| crystal | space group | method | result |
|---|---|---|---|
| PdKRbH2 | I4mm | r2SCAN shifted to the HSE06 gap | calculated absorption threshold measured from the band-gap energy 0.39 eV; photon energy hν at the 10 per micron onset of direct absorption 2.10 eV; ideal solar cell efficiency η (thickness L = 0.5 μm, direct absorption) 17.0 % |
| CuLa2RbS4 | Cmcm | r2SCAN+rVV10 shifted to the HSE06 gap | calculated absorption threshold measured from the band-gap energy 1.06 eV; photon energy hν at the 10 per micron onset of direct absorption 3.53 eV; optical absorption coefficient for vertical transitions at a wavelength of 589 nm 0.40 per μm; ideal solar cell efficiency η (thickness L = 0.5 μm, direct absorption) 10.1 % |
| C12H12CuN8 | P-1 | r2SCAN+rVV10 shifted to the HSE06 gap | calculated absorption threshold measured from the band-gap energy 0.00 eV; photon energy hν at the 10 per micron onset of direct absorption 3.63 eV; optical absorption coefficient for vertical transitions at a wavelength of 589 nm 0.00 per μm; ideal solar cell efficiency η (thickness L = 0.5 μm, direct absorption) 7.5 % |
| Mo2MgAg4Te8O24 | P1 | r2SCAN+U shifted to the HSE06 gap | calculated absorption threshold measured from the band-gap energy 0.54 eV; photon energy hν at the 10 per micron onset of direct absorption 3.83 eV; optical absorption coefficient for vertical transitions at a wavelength of 589 nm 0.00 per μm; ideal solar cell efficiency η (thickness L = 0.5 μm, direct absorption) 6.5 % |